Formula	Theory	Remark	n-type Schottky barrier height [eV]	p-type Schottky barrier height [eV]
Tl(0001)/Rb<sub>2</sub>Te(111)	r2SCAN+rVV10 with HSE06 band edges	this method failed a lab check: a barrier's change between two metals on one substrate	0.914	1.61